Sn3Si5 (R3) was studied in PBE, where its formation energy equals 0.3 eV/atom.

HfN<sub>5</sub>Ti<sub>2</sub>VZr (Imm2) was studied in PBEsol, where its formation energy equals -1.7 eV/atom.

Cs2AgBi (Cmcm) was studied in SevenNet-0 (machine-learned potential) (remark: doubtful: it relaxed to a cell whose proportions differ from the given one's by over 8%), where its formation energy equals -0.3 eV/atom.

LiGaO2 (Pna21) was studied in SevenNet-0 (machine-learned potential), where its formation energy equals -2.1 eV/atom.

BaSrSbVO6 (Pm) was studied in PBE, where its formation energy equals -2.3 eV/atom.

Within r²SCAN, a nanosheet of Ga<sub>3</sub>SeTe<sub>2</sub> is found to have a formation energy of -0.5 eV/atom.

Within PBEsol, CdMgS<sub>2</sub>Se<sub>2</sub>Zn<sub>2</sub> (Cm) is found to have a formation energy of -0.8 eV/atom.

As1 Br3 Ca2 P2 Si2 (Cm) was studied in PET-OMat-S (machine-learned potential), where its formation energy equals -0.7 eV/atom.

Within PET-MAD-S 1.6 (machine-learned potential), WMo2Si6 (C222) is found to have a formation energy of -0.4 eV/atom.

ordered Hf<sub>0.5</sub>Zr<sub>2.5</sub>N<sub>2</sub> (Pm) was studied in r²SCAN, where its formation energy equals -1.6 eV/atom.

Al<sub>4</sub>As<sub>3</sub>In<sub>2</sub>P<sub>2</sub>Sb (Cm) was studied in r²SCAN, where its formation energy equals -0.5 eV/atom.

Within PET-MAD-S 1.6 (machine-learned potential), Br<sub>3</sub>I<sub>3</sub>Rb<sub>2</sub>S (R3m) is found to have a formation energy of -0.9 eV/atom.

Within PW91, YGe2SbTe5 (P3m1) (remark: doubtful: it includes the strain energy of another functional's geometry) is found to have a formation energy of -0.5 eV/atom.

Within PBE, L12 In<sub>3</sub>Y (remark: doubtful: it includes the strain energy of another functional's geometry) is found to have a formation energy of -0.4 eV/atom.

AsLa<sub>2</sub>O<sub>8</sub>Ta (Cm) was studied in PBEsol, where its formation energy equals -2.8 eV/atom.

Within RPBE, rock salt CTa (Fm-3m) is found to have a formation energy of -0.6 eV/atom. When CTa (Fm-3m) is measured, the formation enthalpy is -143.09 kJ/mol, or -0.74153 eV/atom (298 K).

AlAsGa<sub>3</sub>P<sub>3</sub> (Amm2) was studied in PBEsol, where its formation energy equals -0.4 eV/atom.

Within PET-OMAD-S (machine-learned potential), CHf<sub>4</sub>N<sub>3</sub> (Cmmm) is found to have a formation energy of -1.8 eV/atom.

Within LDA, AlIn<sub>3</sub>P<sub>3</sub>Sb (Aem2) (remark: doubtful: it includes the strain energy of another functional's geometry) is found to have a formation energy of -0.2 eV/atom.

GeTi3O8 (R3m) was studied in MS2 (remark: doubtful: it includes the strain energy of another functional's geometry), where its formation energy equals -2.6 eV/atom.

GeHf<sub>4</sub>O<sub>16</sub>SiSn<sub>2</sub> (P-4m2) was studied in PBE, where its formation energy equals -2.6 eV/atom.

Ru2B3 (P63/mmc) was studied in PBE (remark: doubtful: it includes the strain energy of another functional's geometry), where its formation energy equals -0.3 eV/atom.

rock salt InSe was studied in PET-OMat-S (machine-learned potential), where its formation energy equals -0.4 eV/atom. Measurements on InSe (phase not stated) find a formation enthalpy of -118 kJ/mol (298.15 K).

Within LDA, Ge2Sb4SeTe7 (Cm) is found to have a formation energy of -0.1 eV/atom.

Within PBE, AlAsGaN (P3m1) is found to have a formation energy of -0.3 eV/atom.

Within PW91, CoNi<sub>2</sub>Si<sub>6</sub> (Immm) is found to have a formation energy of -0.4 eV/atom.

Within PBEsol, Ge<sub>2</sub>LiN<sub>3</sub> (Cmc2<sub>1</sub>) is found to have a formation energy of -0.4 eV/atom.

Within SCAN, As<sub>4</sub>CsO<sub>8</sub>Rb<sub>3</sub> (Pm) (remark: doubtful: it includes the strain energy of another functional's geometry) is found to have a formation energy of -1.7 eV/atom.

A nanosheet of 2H-NbSe<sub>2</sub> (1L nanosheet) was studied in rev-vdW-DF2, where its formation energy equals -0.8 eV/atom.

AsC<sub>2</sub>Mn<sub>2</sub>Na<sub>6</sub>O<sub>14</sub>P (Pm) was studied in PBE (remark: doubtful: it includes the strain energy of another functional's geometry), where its formation energy equals -1.8 eV/atom.

Within r2SCAN+rVV10, PtNiSi2 (Pmc21) (remark: doubtful: it includes the strain energy of another functional's geometry) is found to have a formation energy of -0.6 eV/atom.

Within WC, Al<sub>2</sub>As<sub>2</sub>Ga<sub>2</sub>InP<sub>3</sub> (Cm) (remark: doubtful: it includes the strain energy of another functional's geometry) is found to have a formation energy of -0.4 eV/atom.